{"compound": "AlAsGa2P2", "space_group": "I-4m2", "method": "HSE06@PBE", "calculated E_gap [eV]": 2.1}
{"compound": "MgZnSSe", "space_group": "Pmm2", "system": "+2.4% biaxial strain in the (010) plane, other dimensions held", "method": "HSE06@PBE", "calculated E_gap [eV]": 2.9}